Calculated properties

Q: What does HSE06 with spin-orbit coupling where it matters, averaged at 300 K, over all directions give for rhombohedral Ga4CdAs4S (R3m) (carriers: holes)?
A: The direction-averaged hole mass from HSE06 is 0.33 mₑ.

Q: What does HSE06 with spin-orbit coupling where it matters, averaged at 300 K, over all directions give for InGaSeS2 (Cmc21)?
A: The direction-averaged hole mass from HSE06 is 0.97 mₑ.